DFT results

When the H_i-H_i complex in zircon-type hafnium orthosilicate (charge -2, atom: Hf with 8 O at 2.10 to 2.33 Å, 2.9 Å from the defect) is calculated with PBEsol ΔSCF on r²SCAN geometries (remark: such values missed their lab check, which had only other elements; the frozen core may make Hf's shifts 10 to 20% too large), the core-level Hf 4f binding-energy shift (relative to the perfect crystal) is -0.92 eV.
When heavily B-doped Si3Ge (P-4m2) with 2.08% substitution on the Ge sublattice (2.5×10²⁰ cm⁻³) (ordered alloy, periodic array of neutral dopants, at the undoped r2SCAN lattice, no spin-orbit coupling) is calculated with LAK on r²SCAN geometries (remark: not checked against measurements), the energy of the conduction valley at 0.33 of the way from Γ to Z relative to the band edge (undoped host) is 0.156 eV and the change on doping in the energy of the conduction valley at 0.33 of the way from Γ to Z relative to the band edge is -0.005 eV.